Calculated properties

## B2 AlPt in Pm-3m, #221
r2SCAN results
DOS within ~0.4 eV of EF: 0.323 states/eV per atom

## Ta2SiGe3 in Amm2
PET-MAD-S 1.6 (machine-learned potential) results
formation energy: -0.14 eV atom⁻¹

## HgAuCsTeSe in Pmma, #51, 2/2 superlattice
PBE0 results
calculated band-gap energy: 2.56 eV

## Sr2Ba2SeSTe2 in Pm, #6, 2/2 superlattice
MS1 results
calculated band-gap energy: 2.10 eV